Calculated properties

## In1 O6 Sr2 Ta1 [Fm-3m], holes
r2SCAN + spin-orbit coupling results
thermoelectric power (TEP) at 900 K with doping of 1e+18 per cubic centimetre: 864 uV/K
thermoelectric power (TEP) at 900 K with doping of 1e+19 per cubic centimetre: 666 uV/K
thermoelectric power (TEP) at 900 K with doping of 1e+20 per cubic centimetre: 468 uV/K
thermoelectric power (TEP) at 900 K with doping of 1e+21 per cubic centimetre: 271 uV/K

## Ba2LaTaO6 [R-3], holes
HSE06 + spin-orbit coupling results
thermoelectric power (TEP) at 900 K with doping of 1e+18 per cubic centimetre: 884 uV/K
thermoelectric power (TEP) at 900 K with doping of 1e+19 per cubic centimetre: 686 uV/K
thermoelectric power (TEP) at 900 K with doping of 1e+20 per cubic centimetre: 488 uV/K
thermoelectric power (TEP) at 900 K with doping of 1e+21 per cubic centimetre: 290 uV/K

## cubic SrTiO3 [Pm-3m], electron transport
r2SCAN + spin-orbit coupling results
thermoelectric power (TEP) at 900 K with doping of 1e+18 per cubic centimetre: -757 uV/K
thermoelectric power (TEP) at 900 K with doping of 1e+19 per cubic centimetre: -558 uV/K
thermoelectric power (TEP) at 900 K with doping of 1e+20 per cubic centimetre: -361 uV/K
thermoelectric power (TEP) at 900 K with doping of 1e+21 per cubic centimetre: -174 uV/K

## B1 InN, electron transport
r2SCAN + spin-orbit coupling results
remark: The undoped crystal's own electrons and holes change the coefficient by 10 μV/K or more up to 10¹⁸ per cm³ at 600 K and up to 10¹⁹ at 900 K, and the second set's often at heavier doping and lower temperature too. Those values hang on the gap, and on giving electrons and holes the same relaxation time. r2SCAN usually makes a gap too narrow. HSE06 gives these bands a gap of 0.96 eV
thermoelectric power (TEP) at 900 K with doping of 1e+18 per cubic centimetre: -62 uV/K
thermoelectric power (TEP) at 900 K with doping of 1e+19 per cubic centimetre: -117 uV/K